Computed values

rock salt indium nitride
functional: PBE0+D3(BJ)-ATM
calculated widest gap near the Fermi level: 1.680 eV
calculated gap between filled and empty levels: 1.680 eV
experiment: InN (P63mc): band gap = 0.7 eV (approximate)

CuPt-ordered Ga2PAs (R3m), (11-20) surface, 8.0 Å film
functional: revPBE
ionization potential: 5.12 eV

Cu₃InGa₂S₃Se₃ (P31m)
functional: DFT (PBEsol)
density of states within about 0.4 eV of the Fermi level: 0.258 states/eV per atom
energy of mixing from CuInSSe and CuGaSSe in the P3m1 structure: -5.648 meV/atom

CoNiSi4 (P4/mmm), neutral Co vacancy, 24-atom cell
functional: DFT (PBEsol)
density of states within about 0.4 eV of the Fermi level: 0.230 states/eV per atom

TiPtSe₄ (P3̄m1), As atom occupying a Se lattice site (next to 3 Ti), doped with 6.25% arsenic
functional: PBE+D3(BJ)
lattice constant a: 3.636 Å
lattice constant c: 10.72 Å
mean distance from the doped site to its 3 nearest neighbours: 2.569 Å
change in volume per atom: -0.907 %

CsScCl3 (P63/mmc), neutral Cl vacancy, 30-atom cell
functional: DFT (PBE)
mean outward shift of the defect site's first shell of neighbours: -0.049 Å
largest shift of a host atom: 0.128 Å

alpha-quartz germanium dioxide (P3₂21)
functional: PBE+U
calculated band gap: 3.23 eV
experiment: band gap = 6.6 eV (hexagonal, quartz type)

Pb2Si3C5 (C2), neutral Pb interstitial, 30-atom cell
functional: DFT (PBE)
largest shift of a host atom: 2.247 Å